Simulation summary

Q: What does rev-vdW-DF2 give for the band of the symmetric Si-C stretch of CH3 bonded to Si (one mode per cell) at the reacting site after the step SiMe3Cl → SiMe3* + Cl* on clean p(2×2)-reconstructed Si(100) surface with asymmetric dimers (1.2 nm² surface cell) (remark: not checked against measurements; the product may have lower forms)?
A: The infrared intensity per cell for polarization perpendicular to the surface is 3.2 km/mol.

Task: estimate the r²SCAN+rVV10 result for a free-standing (211) film of 5 cation layers cut from antipolar orthorhombic (Pbca) HfO2 (indexed on a 10.0 × 5.2 × 5.0 Å cell, at -3% biaxial strain, bare) (remark: not checked against measurements).
Answer: average metal–oxygen bond distance for surface O bonded to 2 cations 1.98 angstrom, average q_Bader of surface O bound to 2 cations -1.25 e, average metal–oxygen bond distance for surface O bonded to 3 cations 2.12 angstrom, average q_Bader of surface O bound to 3 cations -1.33 e, average metal–oxygen bond distance for surface O bonded to 4 cations 2.15 angstrom and average q_Bader of surface O bound to 4 cations -1.34 e

Q: What does r²SCAN+rVV10//rev-vdW-DF2 give for the surface reaction SiH(CH3)3_ads → SiH(CH3)2_ads + CH3_ads on Ru(0001) with a Si precoverage of 11.8 × 10¹⁴ atoms/cm² (supercell area of 1.02 nm²) (remark: the same calculation in rev-vdW-DF2 missed its lab check on clean surfaces' barriers; the surface itself rearranges; the layer rearranges into a lower form than its reference; the barrier may be too high, as the path starts above the reactants' lowest state; counts from the reactant's rearranged layer; the top may be too high, as its layer is in a higher form than the reactant's)?
A: The Ea from the adsorbed reactant is 1.30 eV.

Task: estimate the TASK result for an O vacancy with added 2 H near the interface of orthorhombic Hf0.5Zr0.5O2(100) on amorphous SiO2 (d = 0.3 Å from interface 1, in the o-Hf0.5Zr0.5O2 region) (remark: one site in one model; a metastable level in HSE06; the same calculation in HSE06 missed its lab check).
Answer: position of the 0/-1 level above the valence-band top of orthorhombic Hf0.5Zr0.5O2 4.59 eV and position of the -1/-2 level above the valence-band top of orthorhombic Hf0.5Zr0.5O2 4.17 eV

Q: What does HISS give for interstitial O near the interface of amorphous HfO2 on amorphous InGaZn4O7 (2.8 Å into the amorphous InGaZn4O7 from interface 1, bonded to 1 In + 1 O + 1 Zn at charge +1, bonded to 1 Ga + 3 Zn at charge -2) (remark: one site in one model; the defect moves or rebonds away from this site; its depth differs with its charge; the same calculation in HSE06 missed its lab check)?
A: The effective correlation energy U_eff at charge state 0 is 1.49 eV and the effective correlation energy U_eff at charge state -1 is -0.48 eV.

Q: What does RPBE//rev-vdW-DF2 give for the reaction MoO2Cl2(g) + 5 SiH3N(CH3)2(g) → MoSi2(s) + 5 CH3NCH2(g) + SiCl2(g) + 2 SiO(g) + 10 H2(g) (remark: this method missed its lab check, putting depositions too far uphill)?
A: The ΔEel for the reaction is 7.92 eV, the Gibbs free energy of reaction at 200 °C and 1 bar partial pressure of each gas is -0.58 eV, the Gibbs free energy of reaction at 300 °C and 1 bar partial pressure of each gas is -2.08 eV and the Gibbs free energy of reaction at 400 °C and 1 bar partial pressure of each gas is -3.60 eV.

Task: estimate the transition-state theory on ωB97M-V//PBE0-D3(BJ) result for the gas-phase reaction Sc(OiPr)3 → ScH(OiPr)2 + Me2CO (remark: not checked against measurements; the saddle lies below the separated products; a lower saddle may have been missed).
Answer: decadic logarithm of k∞ in s⁻¹ at a temperature of 200 °C -5.5, decadic logarithm of k∞ in s⁻¹ at a temperature of 300 °C -1.2 and decadic logarithm of k∞ in s⁻¹ at a temperature of 400 °C 1.8

Task: estimate the r²SCAN+rVV10 on rev-vdW-DF2 geometries result for an ordered monolayer of the sulfonic acid C12H26O3S (R-SO3H → RSO3* + ½ H2, R = dodecyl) on bare (0001)-oriented cobalt surface (3.17 × 10¹⁴ molecules/cm², 1 per cell) (remark: not checked against measurements; uncertain by about 0.2 μB).
Answer: change in the ferromagnetic slab's spin magnetic moment on monolayer formation 0.6 μB per molecule

Task: estimate the transition-state theory with Eckart tunneling on PBE0-D3(BJ)//ωB97X-D3(BJ) result for the gas-phase reaction CH3CH2SH + cyclo[CH2SiH2CH2SiH2] → CH3CH2SSiH2CH2SiH2CH3 (second reactant: a molecular model of a carbosilane ring of two Si; surface modeled: a low-k organosilicate) (remark: not checked against measurements).
Answer: log₁₀ of the second-order rate constant (cm³ molecule⁻¹ s⁻¹) in the infinite-pressure limit at 100 °C -35.5, log₁₀ of the second-order rate constant (cm³ molecule⁻¹ s⁻¹) in the infinite-pressure limit at 200 °C -31.2, log₁₀ of the second-order rate constant (cm³ molecule⁻¹ s⁻¹) in the infinite-pressure limit at 300 °C -28.4 and log₁₀ of the second-order rate constant (cm³ molecule⁻¹ s⁻¹) in the infinite-pressure limit at 400 °C -26.3

Task: estimate the optB88-vdW//rev-vdW-DF2 result for the elementary step H2* → 2H* on Mo(110) with a H precoverage of 10.7 × 10¹⁴ atoms/cm² (supercell area of 1.12 nm²) (remark: not checked against measurements; it may split as it lands).
Answer: ΔE_rxn (species adsorbed separately) -1.08 eV

Q: What does rev-vdW-DF2//r²SCAN+rVV10 give for the reaction H* + H* → H2(g) (recombinative desorption) at the two atoms of one dimer (Ge-H and Ge-H) on otherwise clean Ge(001)-2×1 under +1.5% in-plane strain (2.64 nm² supercell) (remark: r2SCAN+rVV10 missed its lab check on barriers)?
A: The ΔE‡ is 1.69 eV and the energy barrier of the reverse surface reaction, from adsorbed products is 0.92 eV.

Q: What does hybrid DFT (HSE06) give for Li incorporated on the Zn sublattice (Li_Zn) in monoclinic InGaZnO4 (IGZO) (P2/m) (Ga and Zn ordered in rows, charge +1, spin 1, about C1 symmetry, nucleus: Ga with 5 O at 1.85 to 2.10 Å, 1.98 Å from the atom with the most spin, mean of 2 alike) (remark: the isotropic part lacks core polarization)?
A: The Fermi contact term for ⁶⁹Ga is -32.2 MHz and the ⁶⁹Ga anisotropic hyperfine parameter b (A∥ = a + 2b) is -0.51 MHz.

Q: What does r²SCAN + harmonic transition-state theory give for a Si dangling bond (backed by two Si and one O) near the interface of SiO2 on Si(001) (1.2 Å into the Si from interface 1, total charge 0, reaction: Si• + H2S → Si-SH + H) (remark: one path at one site in one model; the bonds that change differ from those named; the released atom ends up bonded, not free; only H's modes are counted; no tunnelling; not checked against measurements)?
A: The deuterium kinetic isotope effect (kH/kD) for the backward reaction at 125 °C is 2.7 and the deuterium kinetic isotope effect (kH/kD) for the backward reaction at 400 °C is 1.9.

Q: What does PBEsol (partly with r²SCAN force constants) + T-matrix and Boltzmann transport give for Y incorporated on the C sublattice (Y_C) in 4H-silicon carbide (4H polytype, C k site, charge state +2, 1 unpaired electron, Y relaxed off-site, free-carrier scattering neglected, defect concentration 1×10²⁰ cm⁻³) (remark: the same calculation in r2SCAN missed its lab check on dopants that give free carriers; the defect's scattering is probably a little low; leaves out scattering by the defect's spin or reorientation; from a small supercell, whose images affect the defect strongly)?
A: The avg. phonon-defect relaxation rate 1/τ_def (f = 2 THz) is 5.4 ns⁻¹, the avg. phonon-defect relaxation rate 1/τ_def (f = 3 THz) is 64 ns⁻¹, the avg. phonon-defect relaxation rate 1/τ_def (f = 4 THz) is 87 ns⁻¹, the avg. phonon-defect relaxation rate 1/τ_def (f = 6 THz) is 170 ns⁻¹, the avg. phonon-defect relaxation rate 1/τ_def (f = 8 THz) is 230 ns⁻¹ and the avg. phonon-defect relaxation rate 1/τ_def (f = 12 THz) is 240 ns⁻¹.

Q: What does DFT (PBEsol) give for polar orthorhombic Hf0.5Zr0.5O2 (Pca2₁) with N on 3.12% of anion sites, charge-compensated by vacancies on 1.56% of O sites ((001)-oriented film at +2% biaxial strain, single Hf16Zr16O61N2 special quasirandom structure) (remark: not checked against measurements)?
A: The cell length a is 5.343 angstrom, the b is 5.137 angstrom and the c lattice parameter is 5.013 angstrom.

Task: estimate the rev-vdW-DF2 result for an adlayer of CN on Si-terminated CoSi2(111) (1.12 nm² cell) (remark: not checked against measurements).
Answer: adlayer formation energy per adsorbate at 0.9 nm⁻², from CH4(g), NH3(g) and H2(g) 2.51 eV, adlayer formation energy per adsorbate at 3.6 nm⁻², from CH4(g), NH3(g) and H2(g) 2.51 eV, adlayer formation energy per adsorbate at 5.4 nm⁻², from CH4(g), NH3(g) and H2(g) 2.51 eV, adlayer formation energy per adsorbate at 8.1 nm⁻², from CH4(g), NH3(g) and H2(g) 2.55 eV and adlayer formation energy per adsorbate at 9.0 nm⁻², from CH4(g), NH3(g) and H2(g) 2.68 eV

Task: estimate the r²SCAN with HSE06 band edges result for interstitial Na in C (Fd-3m) (remark: the carriers may be the host's own; a lower state may be missing; such peaks were too low in GaN).
Answer: emission maximum assuming radiative hole capture by a center of charge 0 2.65 eV

Task: estimate the scalar-relativistic ωB97M-V result for the Sc + Y system (two neutral atoms in free space) (lowest state found, referenced to the free atoms) (remark: not checked against measurements).
Answer: interatomic potential energy U(r) at r = 0.25 Å 8718.3 eV, interatomic potential energy U(r) at r = 0.3 Å 5747.4 eV, interatomic potential energy U(r) at r = 0.35 Å 3994.1 eV, interatomic potential energy U(r) at r = 0.4 Å 2747.6 eV, interatomic potential energy U(r) at r = 0.45 Å 1952.1 eV and interatomic potential energy U(r) at r = 0.5 Å 1434.9 eV

Q: What does RPBE + harmonic transition-state theory on rescaled r²SCAN geometries and vibrations give for B migration by the interstitial mechanism in TiN (Fm-3m) (under 1 bar each of B2H6 and H2, as if the solution stayed dilute and no compound formed) (remark: not checked against measurements)?
A: The log₁₀[Φ/(atoms m⁻¹ s⁻¹)] at 100 °C is -49.7, the log₁₀[Φ/(atoms m⁻¹ s⁻¹)] at 400 °C is -15.2 and the log₁₀[Φ/(atoms m⁻¹ s⁻¹)] at 800 °C is 0.9.

Task: estimate the HSE06 on r²SCAN geometries result for a Zn atom (bonded to 4 O; 3.94 Å from the defect) (the higher in coupling of 2 such) at an O vacancy holding two H (charge +2; as one H on metal and a hydroxyl; the missing O was bonded to 2 In and 2 Zn; nearest metals Zn at 2.0 Å, In at 2.1 Å, In at 2.6 Å, Zn at 3.0 Å and Zn at 3.0 Å) in amorphous oxide of In and Zn in the atomic ratio 1:2 (remark: such values missed their lab check; a learned potential made the glass).
Answer: ⁶⁷Zn NMR quadrupolar coupling parameter C_Q 35.1 MHz

Q: What does PBEsol with a finer k-mesh on r²SCAN+rVV10 geometries give for (0001)-oriented wurtzite Al0.75Sc0.25N between short-circuited zirconium-terminated ZrN(111) electrodes (idealized single-domain stack with sharp interfaces, film of 8 cation planes with minority cations ordered in zigzag chains, its in-plane lattice imposed on ZrN (NaCl prototype)) (remark: the same calculation in r2SCAN+rVV10 missed its lab check; a band edge is near the Fermi level in r2SCAN+rVV10, so carriers may spill into the film; includes any change in the interface's bonding)?
A: The ferroelectric modulation of the electron barrier height (polarisation away from minus towards the electrode) is -1.07 eV.

Task: estimate the r²SCAN with semicore states result for a Ga atom (bonded to 5 O at 1.87 to 2.00 Å) in amorphous oxide of In and Ga in the atomic ratio 1:1 (defect-free, melt-quenched sample 2) (remark: such values missed their lab check; a learned potential made the glass).
Answer: ⁷¹Ga quadrupole coupling constant (C_Q) 32.8 MHz

Task: estimate the RPBE on rescaled r²SCAN geometries result for (111) cleavage with Bi replacing Cu atoms at the fracture plane in cubic Cu (copper) (Fm-3m) (Bi areal density 4.52 nm⁻², i.e. 1 per 4 in-plane primitive cells, uncharged cell, interlayer spacing 2.06 Å at the cut) (remark: not checked against measurements; the guests by themselves already part the crystal).
Answer: rigid ΔW_sep per Bi atom (doped minus pure crystal) -2.41 eV, peak cohesive stress in unrelaxed cleavage, approximated by the stress at r2SCAN's peak-stress opening 4.57 GPa and relative shift of the maximum traction from the pure-crystal value, estimated at the opening of maximum traction in r2SCAN -73.6 %

Q: What does DFT (r2SCAN) give for interstitial hydrogen close to the interface between Al2O3 and Al0.25Ga0.75N(0001) (5.0 Å into the Al0.25Ga0.75N from interface 2, the N face, (000-1), of Al0.25Ga0.75N against Al2O3, bonded to 1 Ga + 1 N at charge +1, bonded to 1 Al + 2 Ga at charge -1, Fermi level at the VBM of Al0.25Ga0.75N, against H2 molecules) (remark: one site in one model; not checked against measurements)?
A: The ΔEf, charge state +1 is -0.19 eV, the ΔEf, charge state 0 is 2.88 eV and the ΔEf, charge state -1 is 4.41 eV.